First-principles data

formula  system  functional  remark  reaction barrier measured from the adsorbed initial state [eV]  transition-state energy relative to the separated reactants [eV]  reverse barrier height measured from the adsorbed product state [eV]  maximum energy increase from any state to any later state along the reaction path, counting desorption [eV]
a-SiO₂ (4.1 F/nm²)  etch step (*O)SiF3 + CHF3(g) → *OCHF2 + SiF4(g) (CHF3 breaking the last Si-O back bond; once the site has reacted with 2 HF), scission of the 1.60 Å bond at the Si with starting bonds Si-F 1.56, 1.57, 1.57 Å and Si-O 1.60 Å, in-plane cell area 1.45 nm²  r2SCAN+rVV10  this method missed its lab check on barriers; a lower path may exist; one patch of a glass that a learned potential made; one site of one small amorphous model; the surface is metastable, as it has a lower form  2.92  2.57  2.88  2.92